Simulation summary

Compound & Case & Method & Remark & Bader charge of Ar [e] & Rough partial volume of Ar [Å³] & Largest displacement of a host atom (one of Si) [Å] \\
\hline
single Ar atom inserted into amorphous TiSi & in one cell, at the most stable site, with nearby atoms Ti 2.58, Ti 2.60, Si 2.81, Si 2.83, Ti 3.15, Ti 3.25 Å away & r²SCAN & a most stable site has a host atom moved to another place, and a lower one may have been missed; a learned potential made the glass & -0.20 & 38.8 & 1.96 \\